DFT results

At the r²SCAN level, a neutral H interstitial in Y2MnNiO6 in C2/m (40-atom cell, from the pure elements) shows a formation energy E<sub>f</sub> of 3.24 eV.

According to MS0, a neutral missing sulfur atom (v<sub>S</sub>) (site 2 of 4) in Pt<sub>3</sub>S<sub>8</sub>Ti in P-3m1, #164 (48-atom supercell, elemental reference states) (remark: doubtful: it includes the strain energy of another functional's geometry) has a formation energy E<sub>f</sub> of 1.96 eV.

According to HSE06, a neutral missing arsenic atom (v<sub>As</sub>) in As<sub>2</sub>BaMg<sub>2</sub> in I4/mmm, #139 (45-atom supercell, elemental reference states) (remark: doubtful: it includes the strain energy of another functional's geometry) has a formation energy E<sub>f</sub> of 3.54 eV.

According to r²SCAN, a neutral Nb vacancy (14-fold site) in Nb6WPt in I4/mmm (32-atom cell, from the pure elements) has a formation energy E<sub>f</sub> of 3.31 eV.